Computed values

gas-phase reaction Ru(C2H5)Cp(CO)2 + SiF(OSiH3)3 → RuCpF(CO)2 + Si(OSiH3)3(CH2CH3), second reactant: a molecular model of a fluoride; surface modeled: silica by transition-state theory with Eckart tunneling on ωB97M-V//ωB97X-D3(BJ) (remark: not checked against measurements; part of the path wasn't followed, so the barrier may be higher) → log₁₀ reaction probability per collision (100 °C, high-pressure limit) -33.6, log₁₀ reaction probability per collision (200 °C, high-pressure limit) -28.1, log₁₀ reaction probability per collision (300 °C, high-pressure limit) -24.5, log₁₀ reaction probability per collision (400 °C, high-pressure limit) -21.9
a-Si₃N₄ slab terminated by NH₂ (4.3 nm⁻²) and NH (4.3 nm⁻²), reaction N-H* + HfCp2Cl2 → N-Hf(C5H5)2Cl* + HCl (HfCp2Cl2 = dichlorobis(cyclopentadienyl)hafnium), 1.16 nm² cell, gas at 10 Pa by transition-state theory on rev-vdW-DF2//r2SCAN+rVV10 (remark: this method missed its lab check on sticking probabilities; its edge-sharing tetrahedra may be unusually reactive; one patch of a glass that a learned potential made; the slab has a lower form) → log10 of the probability of reaction per gas-surface collision at 250 °C -7.3